Computed values

Crystal; Space group; Functional; Computed mismatch between 1.7 eV and the gap by G0W0 with spin-orbit coupling [eV]
chalcopyrite MgSnP2; -; derived from G0W0@r2SCAN (with r2SCAN's spin-orbit coupling added); 0.59
orthorhombic cadmium diphosphide; Pna21; derived from G0W0@r2SCAN (with r2SCAN's spin-orbit coupling added); 0.45
orthorhombic SrHgTeS; Cmc21; derived from G0W0@r2SCAN (with r2SCAN's spin-orbit coupling added); 0.23
Ba2Zn3As2O2; I4/mmm; derived from G0W0@r2SCAN (with r2SCAN's spin-orbit coupling added); 0.56
hexagonal KGeSiH; P63mc; derived from G0W0@r2SCAN (with r2SCAN's spin-orbit coupling added); 0.71
tetragonal MgIn2SnP4; I-42m; derived from G0W0@r2SCAN (with r2SCAN's spin-orbit coupling added); 0.18